Computed values

MgBi<sub>2</sub>O<sub>6</sub> (P4<sub>2</sub>/mnm), -1% biaxial strain in the (001) plane
functional: DFT (PBEsol)
volume per atom: 12.7 Å³/atom

C<sub>8</sub>H<sub>22</sub>N<sub>2</sub>O<sub>20</sub> (P-1), at 3 GPa
functional: rev-vdW-DF2
remark: doubtful
hole effective mass (harmonic mean over directions): 2.685 m_e